Computed values

Crystal, Space group, Case, Theory, Result
PtCoBr₄, -, two-dimensional crystal, DFT (PBEsol), net magnetic moment μ 0.53 μ_B/atom
orthorhombic AlB₅P₆, "Amm2, #38", -, r2SCAN+rVV10, E_f 0.06 eV/atom